B atom adsorbed on Ru(0001) at a B precoverage of 23.9 nm⁻², slab area 1.59 × 10⁻¹⁴ cm² per cell by optB88-vdW//rev-vdW-DF2 (remark: the same calculation in rev-vdW-DF2 missed its lab check on clean surfaces; the search may have missed a lower arrangement of the layer; the clean surface's cell may differ in width) => change in adsorption energy from the clean surface (positive if weaker) -0.08 eV